Calculated properties

DFT (PBEsol) run on Mn1 O4 Rh2 (Fd-3m), neutral Rh-site vacancy, 28-atom cell, from the pure elements finished: formation energy E_f = 0.23 eV
DFT (PBE) run on MgLa6In (Cm), neutral La interstitial, 24-atom cell, from the pure elements finished: formation energy E_f = 1.33 eV
DFT (LDA) run on Hf2 Mn1 (Fd-3m), neutral Hf-site vacancy (14-fold site), 24-atom cell, Hf-rich (remark: doubtful: it includes the strain energy of another functional's geometry) finished: formation energy E_f = 3.87 eV
PET-OMat-S (machine-learned potential) run on HfTi7Si8 (Pm), neutral Si vacancy (site 7 of 8), 32-atom cell, from the pure elements finished: formation energy E_f = 2.32 eV